First-principles data

At the rev-vdW-DF2 level, a sheet of Sc4SeTe5 (Cm) (2 layers) shows a mean distance to the nearest neighbour of 2.799 Å, a height between the outermost atoms of 17.21 Å and a mean spacing of the layers of 9.957 Å.
At the PBEsol level, the (100) facet of tetragonal CaCoNiAs2 (I-4m2) (4.0 Å thick layer) shows a mean distance to the nearest neighbour of 2.328 Å, a distance between the film's outermost nuclei of 3.091 Å and a shortest distance between two atoms of 2.221 Å.
According to PBEsol, the (111) surface of Cs2HfCl6 (Fm-3m) (5.9 Å film) has a mean distance to the nearest neighbour of 2.688 Å, a distance between the film's outermost nuclei of 2.815 Å and a shortest distance between two atoms of 2.449 Å.
At the PBE level, the (11-20) surface of Ga4PAs3 (R3m) (10.1 Å film) shows a mean distance to the nearest neighbour of 2.431 Å, a distance between the film's outermost nuclei of 8.642 Å and a shortest distance between two atoms of 2.341 Å.
According to PBEsol, the (010) facet of orthorhombic ordered RhSi0.5Ge0.5 (Pmc2_1) (19.3 Å thick layer) has a mean distance to the nearest neighbour of 2.385 Å, a distance between the film's outermost nuclei of 18.23 Å and a shortest distance between two atoms of 2.268 Å.
At the PBE level, a sheet of HfSeS shows a mean distance to the nearest neighbour of 2.595 Å, a height between the outermost atoms of 3.235 Å, a lattice constant a of 3.706 Å, a lattice constant b of 6.407 Å, a mean distance from S to its 3 nearest neighbours of 2.556 Å and a mean distance from Se to its 3 nearest neighbours of 2.681 Å.
According to PBEsol, the (100) surface of InAl2As2Sb (Imm2) (4.2 Å film) has a mean distance to the nearest neighbour of 2.483 Å, a distance between the film's outermost nuclei of 2.971 Å and a shortest distance between two atoms of 2.402 Å.
According to PBEsol, the (10-10) surface of wurtzite ZnS (P63mc) (6.6 Å film) has a mean distance to the nearest neighbour of 2.242 Å, a distance between the film's outermost nuclei of 4.752 Å and a shortest distance between two atoms of 2.204 Å.